We ran r2SCAN on an O atom (bonded to 2 In and 1 Zn; 3.55 Å from the defect) at an O vacancy (charge +2; the missing O was bonded to 2 In and 1 Zn; nearest metals In at 2.6 Å, In at 2.6 Å, Zn at 2.9 Å, Ga at 3.1 Å and In at 3.5 Å) in amorphous In-Ga-Zn oxide (In:Ga:Zn = 3:1:1) (remark: not checked against measurements; a learned potential made the glass; includes a lasting rearrangement of the glass; without the cell's charged background, about 0.2 eV higher per unit of positive charge; with the core hole its sign may differ) and found that its initial-state O 1s binding-energy shift (relative to its element's mean in the defect-free film) is -0.49 eV and its initial-state O 1s binding-energy shift (relative to the same atom without the defect) is 0.05 eV.
We ran HISS on F on O's site in amorphous In-Ga-Zn oxide (In:Ga:Zn = 1:1:4) (at an O site originally bonded to Ga at 1.84 Å, Zn at 1.92 Å, In at 2.17 Å) (remark: a learned potential made the glass; not checked against measurements; one site in one model) and found that its transition level below conduction band (+1/-1) is -0.41 eV.